{"compound": "γ-CuCl", "system": "(331) surface plane", "method": "r2SCAN meta-GGA", "remark": "perhaps lowered by a distortion", "E_surf [J/m²]": 0.1}